First-principles data

| compound | space group | case | functional | remark | substitutional energy [eV] |
|---|---|---|---|---|---|
| IrO2 (iridium oxide) | #136 | nitrogen atom occupying an oxygen lattice site, substituted fraction x = 1/16 | PBEsol | - | 1.7 |
| MnP-type platinum silicide | - | arsenic atom occupying a silicon lattice site, substituted fraction x = 1/16 | LDA | doubtful: it includes the strain energy of another functional's geometry | 1.3 |
| InGa2N3 | #156 | lead atom occupying an indium lattice site (site 1 of 2), substituted fraction x = 1/6 | PBE | doubtful: it includes the strain energy of another functional's geometry | 2.1 |
| Ta2NbN3 | P-62m | Bi substituting for Nb, 1 in 6 | PBEsol | - | 7.4 |
| ZrMo2 | #141 | titanium atom occupying a zirconium lattice site, -0.8% biaxial strain in the (001) plane, 1/8 doping | PET-MAD-S 1.6 (machine-learned potential) | - | 0.2 |
| ScGe2SbTe5 | #156 | lead atom occupying an antimony lattice site, substituted fraction x = 1/4 | MACE-MPA-0 (machine-learned potential) | doubtful: it includes the strain energy of another functional's geometry | -0.5 |
| BiAl3O6 | #146 | tin atom occupying a bismuth lattice site, substituted fraction x = 1/4 | PBEsol+D3 | doubtful: it includes the strain energy of another functional's geometry | 0.1 |
| Co2ZrSi2 | #139 | antimony atom occupying a silicon lattice site, substituted fraction x = 1/10 | SCAN | doubtful: it includes the strain energy of another functional's geometry | 2.2 |
| tausonite (strontium titanate) | - | tantalum atom occupying a titanium lattice site, substituted fraction x = 1/7 | PBEsol | - | 0.7 |
| CaF2-type cobalt disilicide | - | platinum atom occupying a cobalt lattice site, substituted fraction x = 1/8 | MACE-MPA-0 (machine-learned potential) | - | 0.3 |
| 2H-WSSe | #186 | bromine atom occupying a selenium lattice site, substituted fraction x = 1/8 | PBEsol | doubtful: it includes the strain energy of another functional's geometry | 1.3 |
| GaAlB2N4 | P3m1 | C substituting for N (next to 1 B), 1 in 16 | PBE | doubtful: it includes the strain energy of another functional's geometry | 3.2 |
| In4Sn3Pb | #121 | bismuth atom occupying a lead lattice site, substituted fraction x = 1/4 | PBEsol | - | -0.2 |
| HgIn2Se4 (mercury indium selenide) | #82 | aluminum atom occupying a mercury lattice site, substituted fraction x = 1/5 | PBEsol | - | -0.6 |
| In2Ga3AlN6 | #156 | lead atom occupying an indium lattice site (site 2 of 2), substituted fraction x = 1/8 | PBEsol | doubtful | 2.2 |
| ZrTiPt2Si2 | Pmn21 | Ge substituting for Si (next to 4 Pt, 3 Ti and 2 Zr), 1 in 8 | r2SCAN | - | 0.6 |
| TaMoSSe3 | #156 | arsenic atom occupying a selenium lattice site (site 2 of 3), substituted fraction x = 1/12 | MACE-MPA-0 (machine-learned potential) | doubtful: it includes the strain energy of another functional's geometry | 1.5 |
| InGaAl2O6 | #146 | zinc atom occupying a gallium lattice site, substituted fraction x = 1/4 | SevenNet-l3i5 (machine-learned potential) | - | 2.1 |
| Al2AsSb | #160 | tin atom occupying an aluminum lattice site (next to 3 As and 1 Sb), substituted fraction x = 1/16 | PET-OMat-S (machine-learned potential) | - | 0.9 |
| Al4P3N | #215 | selenium atom occupying a phosphorus lattice site, substituted fraction x = 1/12 | PBE | - | 0.1 |
| TiNb4AlC2 | P-6m2 | Cd substituting for Al, 1 in 4 | SevenNet-l3i5 (machine-learned potential) | - | 1.1 |
| Ge3Si3N8 | #174 | oxygen atom occupying a nitrogen lattice site (next to 2 Ge and 1 Si), substituted fraction x = 1/16 | r2SCAN | doubtful: it includes the strain energy of another functional's geometry | 0.1 |
| WN | P63/mmc | Ta substituting for W (site 2 of 2), 1 in 16 | optB88-vdW | doubtful: it includes the strain energy of another functional's geometry | -1.8 |
| Be3Te2S | #9 | lithium atom occupying a beryllium lattice site (site 3 of 3), substituted fraction x = 1/18 | PET-OMat-S (machine-learned potential) | - | -0.4 |
| ScBi2SbTe6 | - | lead atom occupying a bismuth lattice site (site 2 of 2) in a sheet, substituted fraction x = 1/4 | PBEsol | doubtful | 0.2 |
| YCuAs2 | #129 | silicon atom occupying an arsenic lattice site (4-fold site), substituted fraction x = 1/16 | PET-MAD-S 1.6 (machine-learned potential) | - | 1.2 |
| SiC4 | #160 | nitrogen atom occupying a carbon lattice site (site 8 of 8), substituted fraction x = 1/32 | PBEsol | doubtful: it includes the strain energy of another functional's geometry | -1.3 |
| Al5P4As | #160 | carbon atom occupying a phosphorus lattice site (site 1 of 4), substituted fraction x = 1/12 | MACE-MPA-0 (machine-learned potential) | - | 1.7 |
| 4H-silicon carbide | #186 | aluminum atom occupying a silicon lattice site (site 1 of 2), substituted fraction x = 1/16 | LDA | doubtful: it includes the strain energy of another functional's geometry | 1.8 |
| B12AsP | #160 | carbon atom occupying a boron lattice site (site 1 of 4), substituted fraction x = 1/48 | AM05 | doubtful: it includes the strain energy of another functional's geometry | 2.8 |
| RhCuAl4 | #97 | cadmium atom occupying an aluminum lattice site, substituted fraction x = 1/16 | PET-MAD-S 1.6 (machine-learned potential) | - | 0.7 |
| B2NP | #156 | silicon atom occupying a phosphorus lattice site, substituted fraction x = 1/9 | optB88-vdW | doubtful: it includes the strain energy of another functional's geometry | 1.7 |